Computed values

| Crystal | Space group | Functional | Result |
|---|---|---|---|
| YMn3O5 | P3m1 | r2SCAN | ρ$_{calc}$ 4.81 g/cc; energy relative to competing phases 30 meV/atom; atomization energy per atom 5.62 eV/atom |
| Ge$_2$TaSe$_4$ | P-6m2, hexagonal | r2SCAN+rVV10 | ρ$_{calc}$ 6.24 g/cc; energy relative to competing phases 60 meV/atom; atomization energy per atom 4.38 eV/atom; electronic DOS g(E$_F$) 0.22 per eV per atom |